Calculated properties

monoclinic B2 Co1 Ni1(210) (P2₁/m) by r2SCAN (remark: on (210), N next to B, H to Co) → r2SCAN activation energy for NH₃ dissociation from the gas phase 0.15 eV, DFT-r2SCAN reaction barrier for NH₃ dissociation from the adsorbed molecular precursor 1.14 eV, DFT-r2SCAN transition-state energy for bond cleavage in NH₃ 0.15 eV
monoclinic Al5 As9 Ga3 Ge6 Si1(010) (Cm) by r2SCAN (remark: on (010), with the saddle 0.74 eV below the gas) → r2SCAN activation energy for NH₃ dissociation from the gas phase 0.00 eV
UHf3C4 (Pmmm), (201) surface by r2SCAN (remark: on (201), with the saddle 0.06 eV below the gas) → r2SCAN activation energy for NH₃ dissociation from the gas phase 0.00 eV
rhombohedral C1 Hf3 N4 Y2(101̄10) (R3̄m) by r2SCAN (remark: on (1 0 −1 10), with the saddle 0.25 eV below the gas) → r2SCAN activation energy for NH₃ dissociation from the gas phase 0.00 eV
trigonal Hf1 N3 Sc2(101̄2) (P3̄m1) by r2SCAN (remark: on (10−12), with the saddle 0.05 eV below the gas) → r2SCAN activation energy for NH₃ dissociation from the gas phase 0.00 eV
tetragonal ordered LiGa₀.₅Al₀.₅Ge(112) (P4̄m2) by r2SCAN (remark: on (112), with the saddle 0.15 eV below the gas) → r2SCAN activation energy for NH₃ dissociation from the gas phase 0.00 eV
Nd2TbTaN4 (C2/c), (20-1) surface by r2SCAN (remark: on (20−1), with the saddle 0.29 eV below the gas) → r2SCAN activation energy for NH₃ dissociation from the gas phase 0.00 eV
ScCu14Al (P4/mmm), (101) surface by r2SCAN (remark: on the ScCu7 side of (101), with the saddle 0.27 eV below the gas) → r2SCAN activation energy for NH₃ dissociation from the gas phase 0.00 eV
Sr3Yb2As3 (P63/mcm), (10-10) surface by r2SCAN (remark: on the Sr side of (10−10), with the saddle 0.26 eV below the gas) → r2SCAN activation energy for NH₃ dissociation from the gas phase 0.00 eV
monoclinic C1 Nd5 Se4(101̄) (C2/m) by r2SCAN (remark: on (10−1), with the saddle 0.29 eV below the gas) → r2SCAN activation energy for NH₃ dissociation from the gas phase 0.00 eV
Sr2ZnSnN2 (P4mm), (110) surface by r2SCAN (remark: on (110), with the saddle 0.29 eV below the gas) → r2SCAN activation energy for NH₃ dissociation from the gas phase 0.00 eV
Sc2CO (R-3m), (10-14) surface by r2SCAN (remark: on (10−14), with the saddle 0.33 eV below the gas) → r2SCAN activation energy for NH₃ dissociation from the gas phase 0.00 eV
tetragonal Al2 Au2 Sr1(112) (P4/nmm) by r2SCAN (remark: on (112), nearest to Al and Au) → r2SCAN activation energy for NH₃ dissociation from the gas phase 0.14 eV, DFT-r2SCAN reaction barrier for NH₃ dissociation from the adsorbed molecular precursor 0.96 eV, DFT-r2SCAN transition-state energy for bond cleavage in NH₃ 0.14 eV, adsorption energy ΔE_ads of NH₃ dissociated into neighboring fragments, calculated with r2SCAN -1.09 eV